DFT results

* bare anatase TiO2(101), surface Ti atom (bonded to 5 O, and to N of the adsorbate; 0.8 Å below the adsorbate-free surface's top heavy atom; one of 2 alike) beside the adsorbed product of the step Hf(NMe2)4 → Hf(NMe2)3* + NMe2*, coverage 0.86 per nm²: r2SCAN+rVV10 (remark: the product may have lower forms) shortest bond length Ti-O 1.88 Å, longest bond length Ti-O 2.10 Å, bond length Ti-N (to the adsorbate) 2.13 Å
* tetragonal HfSiTe in P4/nmm, tetragonal, r2SCAN structure: DFT-HSE06 (remark: without dispersion, so weakly bound layers or chains may lie too far apart) mean Fermi velocity 8.86 ×10⁵ m/s
* the gas-phase insertion SiCl4 + SiCl2 → Si2Cl6: ωB97X-D3(BJ) reaction entropy at 298 K and 1 bar -168.0 J/(mol K), zero-point contribution to the reaction enthalpy 5.7 kJ/mol
* O-site F dopant in amorphous InGaZnO (In/Ga/Zn = 2/3/1), at an O site originally bonded to Ga at 1.86 Å, Ga at 1.87 Å, In at 2.30 Å, Fermi level at the conduction band minimum, against ½F2 and ½O2: DFT-HSE06 (remark: a learned potential made the glass; not checked against measurements; one site in one model) formation energy (charge +1) -0.62 eV, formation energy (charge -1) 0.54 eV
* Rh_6 on Ru(0001)-(2×2)-O (0.25 ML, hcp sites), lowest heaped or upright form: r2SCAN+rVV10 (remark: the slab's magnetism may be an artefact) shortest Rh-Rh distance within the cluster 2.45 Å, shortest distance to a surface O atom 2.03 Å, net Bader charge on the cluster 0.33 e, net Hirshfeld spin moment on the cluster 4.4 μB, adhesion energy against the free cluster frozen in this shape (positive if bound) 12.41 eV
* cubic Laves phase HfMo2: DFT-PBEsol (remark: not checked against measurements) ballistic conductance per area (across the (001) plane) 0.646 ×10¹⁵ S/m², ballistic conductance per area (across the (110) plane) 0.653 ×10¹⁵ S/m², ballistic conductance per area (across the (111) plane) 0.635 ×10¹⁵ S/m², ballistic conductance per area (mean over all planes) 0.650 ×10¹⁵ S/m²
* vacuum-separated Hf0.5Zr0.5O2 (101) slab containing 8 cation planes and constructed from the non-centrosymmetric orthorhombic structure (space group Pca2_1), polar axis c, Hf and Zr in alternate planes, 1×2 cell, with 1 × (OH⁻ added on the positive face and H⁺ added on the negative face) per 74 Å² cell: r2SCAN+rVV10 (remark: not checked against measurements; sensitive to the arrangement of H; the k-mesh can miss a band edge) ionisation energy (polarization's positive face) 5.48 eV, ionisation energy (polarization's negative face) 6.18 eV, electron affinity (polarization's positive face) 2.12 eV, electron affinity (polarization's negative face) 2.82 eV, theoretical band gap (counting any surface states) 3.36 eV
* first intermediate in the aqueous cleavage of the Si-N bond of Si(NH2)3-NH2 (a cluster model of silicon nitride) by HF with HCl, 3 further explicit waters, etchant at 1 mol/L, its parts already together, associative path; at this point: adduct: ωB97M-V/SMD//B3LYP-D4 Si-N Wiberg bond order (bond to the leaving group) 0.78, intrinsic atomic orbital charge on the central Si 1.78 e, intrinsic atomic orbital charge on the leaving N -1.02 e, Si-F Wiberg bond order (new bond) 0.56
* a-Ga2O3, O atom (of those within 4 Å) whose 1s level changes most at interstitial H (charge -1): HSE06 ΔSCF on r2SCAN geometries (remark: not checked against measurements; a learned potential made the glass; without the cell's charged background, about 0.2 eV higher per unit of positive charge; some sites aren't minima in HSE06; some sites include a lasting rearrangement of the glass; most sites probably have a lower form) core-level O 1s binding-energy shift (relative to its element's mean in the defect-free film, mean over 16 sites) -0.39 eV, core-level O 1s binding-energy shift (relative to its element's mean in the defect-free film, lowest of 16 sites) -1.44 eV, core-level O 1s binding-energy shift (relative to its element's mean in the defect-free film, highest of 16 sites) 0.60 eV
* orthorhombic TiSi2 in Fddd, orthorhombic, He interstitial, most stable site, He next to 1 Ti and 2 Si, host Si displaced off the lattice sites: DFT-r2SCAN Bader charge of He -0.13 e, Bader volume of He 4.3 Å³
* α-cristobalite SiO2(101) with 4.9 single silanols per nm², reaction O-H* + BBr3 → O-BBr2* + HBr (first ligand exchange), 1.63 nm² cell: transition-state theory on ωB97M-V//r2SCAN+rVV10 with a CCSD(T) cluster correction (remark: r2SCAN+rVV10 missed its lab check on barriers) log10 of the rate of crossing the barrier in s⁻¹ (from the gas at 1 Torr, per free site, 200 °C) 4.4, log10 of the rate of crossing the barrier in s⁻¹ (from the gas at 1 Torr, per free site, 300 °C) 3.6, log10 of the rate of crossing the barrier in s⁻¹ (from the gas at 1 Torr, per free site, 400 °C) 3.1, log10 of the rate constant of crossing the barrier in s⁻¹ (from the adsorbed state, 100 °C) 8.1, log10 of the rate constant of crossing the barrier in s⁻¹ (from the adsorbed state, 200 °C) 9.0, log10 of the rate constant of crossing the barrier in s⁻¹ (from the adsorbed state, 300 °C) 9.6
* amorphous In-Ga-Zn oxide (In:Ga:Zn = 2:1:1), O atom (bonded to 2 In and 2 Zn at 2.05 to 2.23 Å), defect-free, quenched sample 1: DFT-r2SCAN (remark: such values missed their lab check; a learned potential made the glass) quadrupole coupling C_Q of ¹⁷O -2.31 MHz, field-gradient asymmetry η 0.88
* low-density a-InGaZnO4 (ρ = 4.75 g/cm³), O atom (bonded to 1 In and 2 Zn; 3.51 Å from the defect) at an O vacancy (charge +2; the missing O was bonded to 2 In and 1 Zn; nearest metals Zn at 2.4 Å, Zn at 2.8 Å, In at 2.9 Å, Ga at 3.9 Å and Zn at 4.0 Å): LAK on r2SCAN geometries (remark: such values missed their lab check; a learned potential made the glass; includes a lasting rearrangement of the glass) quadrupole coupling C_Q of ¹⁷O 4.31 MHz
* gas-phase dissociative ionization e⁻ + Rh(allyl)2 → Rh(allyl)⁺ + allyl + 2 e⁻: PBE0-D3(BJ)//ωB97X-D3(BJ) (remark: not checked against measurements) thermochemical threshold energy at 0 K 9.40 eV
* amorphous oxide with a metal composition of In:Ga:Zn = 1:4:1, Zn atom (bonded to 6 O; to 4 O without the defect; 3.45 Å from the defect) at an O vacancy (charge 0; the missing O was bonded to 1 In and 2 Ga; nearest metals In at 1.1 Å, Ga at 1.5 Å, Ga at 3.2 Å, Ga at 3.3 Å and Ga at 3.4 Å): DFT-r2SCAN (remark: such values missed their lab check; a learned potential made the glass; includes a lasting rearrangement of the glass) quadrupole coupling C_Q of ⁶⁷Zn 18.5 MHz, field-gradient asymmetry η 0.54
* bare TiN(100) slab, reaction Hhfac → hfac* + H* (by O-H scission, with the H going to the surface's N; Hhfac = hexafluoroacetylacetone (enol)), 1.16 nm² cell: r2SCAN+rVV10 (remark: not checked against measurements) reaction energy (from the separated reactants to the adsorbed products) -2.98 eV
* a-In2O3, In atom (neighbours O at 2.12, 2.18, 2.21 and 2.21 Å; H at 1.80 Å; nearest metal In at 3.26 Å; 1.8 Å from the defect) at an O vacancy holding one H (charge 0; as H on metal; the missing O was bonded to 3 In; nearest metals In at 2.1 Å, In at 2.5 Å, In at 2.5 Å, In at 3.3 Å and In at 3.6 Å): LAK on r2SCAN geometries (remark: a learned potential made the glass; it may ionize in a larger cell; this form is never the stable one in HSE06) net s spin on the atom (in its PAW sphere) 0.015 electrons, net p spin on the atom (in its PAW sphere) 0.018 electrons, net d spin on the atom (in its PAW sphere) 0.002 electrons
* clean Mo(110) surface, reaction [C4H7O]* + HfCl4 → Cl* + [C4H7O]HfCl3* at a full inhibitor layer of butanal (bound by butanal → C4H7O* + ½ H2; 5.9 per nm²), less one molecule per cell,, 1.54 nm² cell, gas at 10 Pa: transition-state theory on rev-vdW-DF2//r2SCAN+rVV10 (remark: not checked against measurements; an inhibitor lifts off the surface, over an unknown barrier; an unconfirmed saddle; includes a rearrangement of the surface; the product can fall back, so it assumes a further step that takes 1 s; the top may be a constrained point on the way into the layer; with estimated vibrations) log10 of the net rate per site in s⁻¹, ignoring competing reactions (150 °C) -9.7, log10 of the net rate per site in s⁻¹, ignoring competing reactions (250 °C) -10.4, log10 of the net rate per site in s⁻¹, ignoring competing reactions (350 °C) -10.8
* gas-phase reaction CuCl(C2Me2) → CuCl + butyne, C2Me2: 2-butyne, butyne: 2-butyne: a collision-limit estimate on PBE0-D3(BJ) (remark: not checked against measurements) log10 of an upper bound on the high-pressure rate constant in s⁻¹ (200 °C) -1.9, log10 of an upper bound on the high-pressure rate constant in s⁻¹ (300 °C) 1.4, log10 of an upper bound on the high-pressure rate constant in s⁻¹ (400 °C) 3.7
* W on Zr's site in a stack of orthorhombic Hf0.5Zr0.5O2 between W(001) electrodes with 6.0 more O per nm², 2.6 Å from the electrode's outer plane at interface 1, at a site bonded to 7 O, 7.5×10¹³ per cm²: DFT-HSE06 (remark: one site in one model) number of Bader electrons that the electrode gains from the defect 0.19, Bader charge of the W atom 2.44 e
* acetylacetone (enol) adsorbed on hydroxylated wurtzite ZnO(10-10), with 3.0 terminal OH, 3.0 bridging OH and 3.0 H2O per nm², coverage 0.75 per nm², intact: r2SCAN+rVV10 (remark: at best metastable, as a reacted form is lower in r2SCAN+rVV10) net Bader charge on the adsorbate 0.01 e, vacuum level shift on adsorption -0.49 eV
* tetragonal Ta2Si in I4/mcm, tetragonal, missing Si atom: DFT-r2SCAN (remark: not checked against measurements; a lower path may exist) migration volume (in the basal plane) 12.7 Å³, Vineyard attempt frequency (in the basal plane) 16 THz, magnitude of the saddle's imaginary frequency (in the basal plane) 2.7 THz
* CH3CC + O → CH2CC + OH reaction with all species adsorbed on Cu(111): RPBE//rev-vdW-DF2 (remark: not checked against measurements) reaction energy (each species adsorbed separately) 0.39 eV
* InGaZnO4 (space group R3m) doped with 3.1×10²¹ cm⁻³ Tl on 25% of the In sites, crystal with Ga and Zn in separate layers, periodic array of neutral dopants, at the undoped r2SCAN lattice, no spin-orbit coupling: DFT-r2SCAN (remark: not checked against measurements) band velocity relative to the undoped band's (corrected for the array's band folding, conduction band, at the level that one electron per dopant would reach) 0.98, spectral weight kept by the unfolded band (conduction band, at the level that one electron per dopant would reach) 73 %, share of the band on Tl (conduction band, at the level that one electron per dopant would reach) 26 %, share of the band on the replaced atom before doping (conduction band, at the level that one electron per dopant would reach) 6.0 %